First-principles data

DFT-HSE06 run on C12H22N4O10 in P-1, no. 2 finished: computed minimum direct band gap = 5.96 eV, computed SOC-corrected band gap = 5.96 eV
DFT-HSE06 run on K2Ni2Mo3O12 in P2_1/c, no. 14 finished: computed minimum direct band gap = 4.45 eV